orthorhombic WPd₅Pt₃ [Imm2, #44]
functional: EAM (force field)
bulk modulus B0: 233 GPa